First-principles data

Si dangling bond (backed by three C) with added NH2 near the interface of nitrided SiO2 on the polar faces of 4H-SiC, 0.7 Å into the 4H-SiC from interface 1, the Si face, (0001), of 4H-SiC against nitrided SiO2 by r2SCAN meta-GGA (remark: one site in one model; shallow levels aren't counted; a lower structure may be missing; its depth differs with its charge) -> lowest-energy charge state throughout the 4H-SiC gap 0.00 e